Calculated properties

Within r2SCAN + SOC + Boltzmann transport with a constant mean free path, Zn$_{12}$Y in I4/mmm (r2SCAN structure) (remark: the same calculation in r2SCAN missed its lab check; the mean Hall coefficient's sign depends on the scattering that is assumed) is found to have a 295 K ordinary Hall coeff. (low field, B along a, − for electrons, + for holes) of -0.482 ×10⁻¹⁰ m³/C, a R$_H$ (ordinary, B → 0, B ∥ c, T = 295 K, negative if electron-like) of 4.47 ×10⁻¹⁰ m³/C and an ordinary Hall coefficient R$_0$ in the weak-field limit at 295 K, averaged over directions (negative for electron-like carriers) of 1.17 ×10⁻¹⁰ m³/C.
oxygen vacancy in Mo(110)/a-Al$_2$O$_3$/Mo(110) stack (2.5 Å from the electrode's outer plane at interface 2, at a site bonded to 2 Al + 1 Mo, 8.9×10¹³ per cm²) was studied in r²SCAN (remark: one site in one model; not checked against measurements), where its defect formation energy for electrons exchanged with the electrode Fermi level, with respect to O$_2$ molecules equals 5.71 eV, its energy change on transferring O from this site to an interstitial site within the gate metal (negative if favorable) equals 4.95 eV and its interface segregation energy of O from this site, nearer interface (negative if favourable) equals 1.81 eV.